Simulation summary

Calculations on interstitial O near the a-SiO2/a-InGaZnO4 interface (model 2) (0.4 Å into the amorphous SiO2 from interface 2, bonded to 2 O at charge +2, bonded to 1 Si + 2 Zn at charge -2) with HSE (remark: one site in one model; includes a wider rearrangement of the stack; the defect moves or rebonds away from this site; not converged with the cell's size; this method missed its lab check) yield a (-1/-2) charge transition level above the VBM of amorphous InGaZnO4 of 1.74 eV, a trap level (-1/-2) below EC of a-InGaZnO4 of 0.88 eV, a (-1/-2) charge transition level above the VBM of amorphous SiO2 of 2.50 eV and a trap level (-1/-2) below EC of a-SiO2 of 4.98 eV.